DFT results

[r²SCAN+rVV10, with independent particles] MgRhP [P2₁/c]: Im(ñ) of the film at 365 nm = 2.35, film refractive index at 365 nm = 2.65